r2SCAN+rVV10//rev-vdW-DF2 gives SiHI2 on the Ni/Si-terminated NiSi(010) surface (b < a < c setting) (remark: the same calculation in rev-vdW-DF2 missed its lab check; a bond is so stretched that an adsorbate may be little more than its pieces; some starts fell apart, so it may be short-lived) a formation energy (gas-phase references: HI, SiH4, H2) of -3.02 eV. PBE0-D3(BJ)//ωB97X-D3(BJ) predicts that the gas-phase dissociative ionization e⁻ + SiH2(OEt)2 → SiH(OEt)2 + H⁺ + 2 e⁻ (remark: not checked against measurements) has a thermodynamic threshold energy at 0 K of 17.46 eV. DFT-r2SCAN gives interstitial C in Ti2N in P42/mnm (another low site, C takes a site of N and pushes that atom out, C next to 6 Ti and 1 N, host N displaced off the lattice sites, 0.13 Å from the nearest ideal N site) (remark: not checked against measurements; the lowest interstitial has a host atom off its site, which may take a high barrier to reach) a relative energy (above r2SCAN's most stable site, which has C next to 6 Ti, host N displaced off the lattice sites; without zero-point energy) of 0.05 eV. PBE0-D3(BJ)//ωB97X-D3(BJ) gives the gas-phase dissociation GeH2MeCl → GeHMeCl + H (remark: not checked against measurements) a dissociation energy at 0 K of 3.38 eV. PBEsol on r2SCAN geometries predicts that Zr migration by the vacancy mechanism in TiAl3 in I4/mmm (on Al's site, paired with a vacancy of Al) (remark: the same calculation in r2SCAN missed its lab check; an upper bound) has an activation energy of diffusion at a fixed vacancy concentration of 1.00 eV. PBE0-D3(BJ)//ωB97X-D3(BJ) gives gaseous TaEtCl3 (name: trichloro(ethyl)tantalum) (remark: not checked against measurements; a ground state's spin is unsure) an adiabatic electron affinity of 1.34 eV and an anion VDE of 1.78 eV. rev-vdW-DF2//r2SCAN+rVV10 gives the reaction O-H* + MoOF4 → O-MoOF3* + HF on OH-terminated disordered RuO2 layer on Ru(0001) at 3.8 OH/nm², modelling native ruthenium oxide (1.57 nm² cell) (remark: r2SCAN+rVV10 missed its lab check on barriers; its electronic state is in doubt; one patch of a glass that a learned potential made) a ΔETS (vs. separated reactants) of -0.76 eV. HISS gives missing oxygen atom in the amorphous In2O3 network (Fermi level at the conduction band minimum, against ½O2) (remark: a learned potential made the glass; not checked against measurements) a σ(E_f) at the most stable site across samples, q = +2 of 0.30 eV and a σ(E_f) at the most stable site across samples, q = 0 of 0.20 eV. B2GP-PLYP-D3(BJ)//ωB97X-D3(BJ) predicts that the gas-phase EI fragmentation pathway InH2(OH) + e⁻ → [InH2]⁺ + OH + 2e⁻ (remark: not checked against measurements) has a thermodynamic threshold energy at 0 K of 10.58 eV. DFT-r2SCAN predicts that Ti_Hf in ferroelectric orthorhombic HfO2 (net spin 2 μB at charge +2 and 1 μB at charge +1) (remark: the same atoms are lower as another defect; one charge would lose its carrier to a band; from an extrapolated curve; such values missed their lab check) has a reorganization energy in charge state +2, from the optimized geometry of charge state +1 of 0.78 eV and a mean number of phonons emitted (Huang–Rhys factor) on relaxing in charge state +2 from the charge +1 geometry of 27. PBE0-D3(BJ)//ωB97X-D3(BJ) gives the gas-phase dissociative ionization e⁻ + SiH2MeCl → SiHMeCl⁺ + H + 2 e⁻ (remark: not checked against measurements) a thermodynamic threshold energy at 0 K of 11.03 eV. r2SCAN with HSE06 band edges gives P on N's site in ScAl7N8 in Cm (an ordered alloy, on the 2a site with 4 Al neighbours at a mean 1.94 Å, with the pure elements as reservoirs) (remark: not checked against measurements) a formation energy with the Fermi level at midgap of 3.15 eV and a favoured charge state with the Fermi energy at the middle of the band gap of 0.00 e. transition-state theory on rev-vdW-DF2//r2SCAN+rVV10 predicts that tricarbonyl(trimethylenemethane)ruthenium adsorbed on a full inhibitor layer of bis(dimethylamino)dimethylsilane (bound by SiMe2(NMe2)2 + H* → SiC4H12N* + C2H7N; 1.8 per nm²), less one molecule per cell, on OH-terminated amorphous Al2O3 (7.2 OH nm⁻²) (1.11 nm² cell, gas at 10 Pa) (remark: not checked against measurements; one patch of a glass that a learned potential made; the slab has a lower form; with estimated vibrations) has a log10(θ) at adsorption-desorption equilibrium for the intact molecule, 250 °C, reactions ignored of -7.9. B3LYP-D4/C-PCM gives the third transition state in the aqueous cleavage of the Si-N bond of Si(NH2)3-NHSiH3 (a cluster model of silicon nitride) by water (helped by F⁻) (3 further explicit waters, etchant at 1 mol/L, associative path; at this point: H transfer) a silicon–nitrogen separation along the bond to the leaving group of 2.008 Å and a magnitude of the unstable-mode frequency of 625 cm^-1. HISS gives a Si dangling bond (backed by three O) with added H near the interface of SiO2 on Si(001) (3.1 Å into the amorphous SiO2 from interface 1) (remark: one site in one model; a lower structure may be missing; the same calculation in HSE06 missed its lab check) a ΔE_pass (molecular H2 reference, EF at Si midgap, negative if exothermic) of -2.08 eV. DFT-r2SCAN gives an O atom (bonded to 3 In and 1 Ga; 3.30 Å from the defect) at an O vacancy (charge 0; the missing O was bonded to 2 In and 1 Ga; nearest metals Ga at 1.6 Å, In at 1.9 Å, In at 2.6 Å, In at 3.5 Å and In at 3.7 Å) in amorphous In-Ga-Zn oxide (In:Ga:Zn = 3:1:1) (remark: such values missed their lab check; a learned potential made the glass; it may ionize in a larger cell; the sign means little, as η is near 1) a ¹⁷O quadrupole coupling constant (C_Q) of 2.51 MHz and a η (EFG) of 0.95. transition-state theory on r2SCAN+rVV10 gives the reaction SiH2Cl2 → SiH2Cl* + Cl* on bare Ge(100) in the p(2×2) buckled-dimer reconstruction (1.28 nm² cell, gas at 10 Pa) (remark: this method missed its lab check on sticking probabilities; a by-product's leaving isn't counted; a lower path may exist; the product can fall back, so it assumes a further step that takes 1 s) a log10 of the net turnover frequency in s⁻¹ at 150 °C, neglecting competing reactions of 1.6, a log10 of the net turnover frequency in s⁻¹ at 250 °C, neglecting competing reactions of 0.8, a log10 of the net turnover frequency in s⁻¹ at 350 °C, neglecting competing reactions of -1.1 and a log10 of the net turnover frequency in s⁻¹ at 450 °C, neglecting competing reactions of -2.5. optB88-vdW//rev-vdW-DF2 gives SiH2F on the Ru/Si-terminated CsCl-type RuSi(110) surface (remark: the same calculation in rev-vdW-DF2 missed its lab check) a formation energy (gas-phase references: HF, SiH4, H2) of -2.45 eV. DFT-r2SCAN predicts that an O vacancy in a stack of amorphous Al2O3 between Ru(0001) electrodes (3.5 Å from the electrode's outer plane at interface 1, in the amorphous Al2O3, at a site bonded to 3 Al, 10.5×10¹³ per cm²) (remark: one site in one model; includes a wider rearrangement of the stack; only its sign was checked against measurements) has an electron barrier shift (positive for an increase in effective work function) of -0.21 eV. r2SCAN+rVV10 gives the reaction N-H* + Ru(EtCp)2 → N-Ru(EtCp)* + EtCpH (Ru(EtCp)2 = bis(ethylcyclopentadienyl)ruthenium) at a full inhibitor layer of butanoic acid (bound by nPrCOOH + NH2* → C4H7O2* + NH3; 4.3 per nm²), less one molecule per cell, on non-crystalline Si3N4 with 4.3 surface NH2 and 4.3 surface NH per square nanometer (1.16 nm² cell) (remark: an unconfirmed saddle; one patch of a glass that a learned potential made; the slab has a lower form) a partial charge of the reacting N atom at the transition state from Bader analysis of -1.66 e, a partial charge of the reacting H atom at the transition state from Bader analysis of 0.31 e, a partial charge of the reacting Ru atom at the transition state from Bader analysis of 0.85 e and a partial charge of the reacting C atom at the transition state from Bader analysis of -0.26 e. ωB97M-V/SMD//B3LYP-D4 with no outer waters gives [SiO2F2]²⁻ in aqueous solution (tetrahedral, singlet) an IAO partial charge of Si of 1.85 e, an average F ligand charge (IAO) of -0.65 e and an IAO atomic charge averaged over the oxo O atoms of -1.28 e. ωB97X-D3(BJ) gives the gas-phase oxidative addition MoCp2 + CH3OH → MoH(CH3O)Cp2 a ΔrS(298 K, 1 bar) of -197.5 J/(mol K) and a ZPE contribution to the enthalpy of reaction of 6.6 kJ mol⁻¹. DFT-r2SCAN gives a Ga atom (bonded to 4 O; 3.46 Å from the defect) at interstitial H (charge -1; as H on metal; nearest metals Zn at 1.7 Å, In at 1.8 Å, Zn at 2.9 Å, In at 3.2 Å and Ga at 3.3 Å) in a-InGaZnO4 (low density, 4.75 g/cc) (remark: such values missed their lab check; a learned potential made the glass; usually not the lowest form at this charge) a ⁷¹Ga NMR quadrupolar coupling parameter C_Q of 18.3 MHz and a η (EFG) of 0.59. HSE06 ΔSCF on r2SCAN+rVV10 geometries predicts that a Si atom (in ClSi; bonded to Cl, and to 3 O of the surface) of the adsorbed product of the step O-H* + (O)2SiCl2* → (O)3SiCl* + HCl (earlier: SiCl4 binds at O-H and loses Cl as HCl, then the grafted group loses Cl as HCl to another O-H) on amorphous SiO2 with a surface OH density of 4.1 nm⁻² (coverage 0.69 per nm²) (remark: not checked against measurements; one small patch, and a learned potential made the glass; the surface is metastable, as it has a lower form; the product may have lower forms) has a Si 2p3/2 chemical shift referenced to the silicon atom bonded to 4 Cl in the free SiCl4 molecule of -1.02 eV.